Calculated properties

According to r2SCAN meta-GGA, orthorhombic F11Hf2Y in Ibam has a mean Bader charge (Y) of 2.47 e, a mean Bader charge (Hf) of 2.96 e and a mean Bader charge (F) of -0.76 e. At the r2SCAN meta-GGA level, Ni3Au2Zn4 in C2/m shows an elastic constant (C44) of 72.8 GPa, an elastic constant (C55) of 41.0 GPa, an elastic constant (C66) of 71.0 GPa, an elastic constant (C15) of 25.8 GPa, an elastic constant (C25) of -3.3 GPa and an elastic constant (C35) of -19.3 GPa. According to HSE06 hybrid DFT, orthorhombic HfMgSe3 in Cmc21 has a calculated least direct gap of 2.09 eV, a calculated band gap with spin-orbit coupling of 1.99 eV and a calculated least direct gap with spin-orbit coupling of 2.02 eV. According to r2SCAN meta-GGA, hexagonal Ni2SiZr in P63/mmc has a permittivity at 633 nm (ε1) of 9.2 and a permittivity at 633 nm (ε2) of 13. According to r2SCAN + SOC, monoclinic CH7N9 in P21/c has a valence spin splitting of 0.00 meV, a valence spin splitting coefficient α of 0.00 eV Å, a conduction spin splitting of 0.00 meV and a conduction spin splitting coefficient α of 0.00 eV Å. According to r2SCAN meta-GGA, CaMnIrGe2 in I-4m2 has a log moment slope with log volume of 0.64 and a hydrostatic bulk modulus of 102 GPa. At the r2SCAN meta-GGA level, the 119Sn Mössbauer spectrum of tetragonal FeO6SnSr2 in P4/mmm shows an isomer shift against CaSnO3 or SnO2 (Sn) of 0.05 mm/s, a quadrupole splitting (Sn) of 0.25 mm/s, a field gradient Vzz (Sn) of -3.00 ×10²¹ V/m² and a field gradient's asymmetry (Sn) of 0.00. According to HSE06 hybrid DFT, orthorhombic ClCsMn2O7V2 in Pma2 has a calculated band gap of 3.16 eV. At the r2SCAN+rVV10 level, triclinic PS2ScSe2 in P-1 shows an electron effective mass of 0.99 electron masses. At the r2SCAN meta-GGA level, Fe5B2 in Cmmm shows an interband ε2 (3 eV) of 15 and an interband ε2 (5 eV) of 7.3. At the r2SCAN meta-GGA level, monoclinic Ba3LaO12V3 in Cm shows an electron effective mass of 5.90 electron masses. According to r2SCAN meta-GGA, tetragonal Ni4Sc5Zn in P4/mmm has a unscreened plasma energy of free electrons of 5.55 eV, a least unscreened plasma energy over polarisations of 5.10 eV, a lowest plasmon of 13.48 eV, a sunlight absorbed by an opaque piece of 42 %, a daylight through a 10 nm film of 48 % and a width of hyperbolic range of 0.00 eV. According to r2SCAN meta-GGA, K2AgCl2F2 in Cmce has a distance to the next valence band of its spin of 0.00 eV. At the r2SCAN+rVV10 level, rhombohedral Ag3Te3Y in R-3 shows an electrons per atom (filled shells, Ag 4d) of 9.9, a band centre from the valence band top (filled shells, Ag 4d) of -4.35 eV, an electrons per atom (filled shells, Y 4d) of 1.9, an electrons per atom (filled shells, Te 5s) of 1.8, a band centre from the valence band top (filled shells, Te 5s) of -11.41 eV and an electrons per atom (filled shells, Te 5p) of 4.7. At the HSE06 hybrid DFT level, C14H10HgN6S2 in C2/c shows a calculated band gap of 3.18 eV. According to r2SCAN meta-GGA, monoclinic AgF6KLi in C2 has a formation energy of -1.98 eV per atom. According to r2SCAN+rVV10 shifted to the HSE06 gap, monoclinic C12H16N2O4S2 in P21 has a refractive index at 589 nm (at 45° from c) of 1.68, a refractive index at 589 nm (along b) of 1.78 and a refractive index at 589 nm (at 22° from a) of 1.95. According to r2SCAN meta-GGA, rhombohedral Cr3GaHfSe8 in R3m has an electron effective mass of 0.32 electron masses. At the r2SCAN meta-GGA level, monoclinic F5GaZr in P21/c shows an electrons per atom (filled shells, Ga 4s) of 1.8, a band centre from the valence band top (filled shells, Ga 4s) of -1.80 eV, an electrons per atom (filled shells, Ga 4p) of 0.5, a band centre from the valence band top (filled shells, Ga 4p) of -3.78 eV, an electrons per atom (filled shells, Zr 4d) of 1.4 and a band centre from the valence band top (filled shells, Zr 4d) of -5.89 eV. According to r2SCAN meta-GGA, tetragonal Ru3Ti4W in P4/mmm has a bulk modulus of 222 GPa. At the r2SCAN meta-GGA level, tetragonal Au5Pd4Zn in P4/mmm shows a field gradient Vzz (Zn) of -0.82 ×10²¹ V/m², a field gradient's asymmetry (Zn) of 0.00, a quadrupole coupling size (Zn) of 2.42 MHz and a highest NQR line (Zn) of 0.727 MHz. According to r2SCAN+U, triclinic CoNa4O4 in P-1 has a gap slope with pressure of -10.4 meV/GPa, a calculated gap slope with log volume of 0.59 eV, a calculated least direct gap slope with log volume of 0.59 eV, a log moment slope with log volume of 0.02 and a hydrostatic bulk modulus of 56.9 GPa. According to r2SCAN meta-GGA, orthorhombic Mn3RuV4 in Pmmm has a magnetisation of 0.045 T and a spin polarisation at Fermi level of 19 %. According to r2SCAN+rVV10, triclinic C6H17NO2P2 in P-1 has an electron mass (normal to the bc plane) of 0.86 m_e, an electron mass (at 12° from [011]) of 1.2 m_e and an electron mass (at 3° from [01−1]) of 2.2 m_e.